triclinic Sr$_2$PbSi$_3$O$_9$ [P-1, No. 2], temperature: 300 by Boltzmann equation in PET-MAD, on a structure that the potential relaxed and DFT didn't → average κ$_L$ at 300 K (MLIP, BTE) 1.39 W/(m K), MLIP-BTE lattice thermal conductivity κ$_L$ in the best-conducting direction at 300 K 2.08 W/(m K), smallest eigenvalue of κ$_{lat}$ (ML potential, phonon BTE, T = 300 K) 0.92 W/(m K), max/min LTC anisotropy at 300 K (MLIP-BTE) 2.27, orientation-averaged phonon thermal conductivity at 300 K excluding phonon-isotope scattering (BTE with MLIP force constants) 1.39 W/(m K), average phonon broadening relative to mode frequency at 300 K from the BTE with a machine-learning force field 2.67 %
tetragonal MgPt$_5$Si(113) surface [P4/mmm, No. 123] by r²SCAN → specific surface energy 1.8 J m⁻²
rhombohedral ScSbTe$_3$ [R-3, No. 148] by r2SCAN+D4 → modulus of rigidity (G) 18 GPa, Young's modulus 49 GPa
chalcopyrite ZnSiSb$_2$, carriers: electrons by a thermal average over PBEsol's bands (fitted to HSE06's, with spin-orbit coupling) → n-type conductivity effective mass from HSE06 bands 0.285 m_0
orthorhombic CsNaCaI$_3$Br [Pnma, No. 62] by r²SCAN → ΔH$_f$ -1.8 eV/atom
rhombohedral SrOs$_3$PtSb$_{12}$ [R-3, No. 148] by r²SCAN → ΔH$_f$ -0.3 eV/atom
SrNb3O8 [Amm2] by r2SCAN, for the best-conducting or the mean polarisation → lowest plasmon energy for the most conductive or the average polarisation 1.80 eV
hexagonal thallium(I) orthovanadate (Tl$_3$VO$_4$) [P6$_3$, No. 173] by r2SCAN+rVV10 → magnetic moment per atom 0.0 μ_B/atom